PBEsol ΔSCF on r²SCAN+rVV10 geometries gives a surface Mo atom (bonded to 2 O and 10 Mo, and to C of the adsorbate; 1.0 Å below the adsorbate-free surface's top heavy atom) beside reacted HfCp2Me2 (split into C11H13Hf (on O) and CH3 (on Mo)) on Mo(110), with half a layer of O in threefold hollows (2×1) (coverage 0.89 per nm²) (remark: its lab check passed, but had no case like this; other products may be lower) a Mo 3d5/2 core-level binding energy relative to EF (calibrated against one experimental peak) of 228.31 eV and a ΔEB(Mo 3d5/2) relative to the substrate line of 0.42 eV.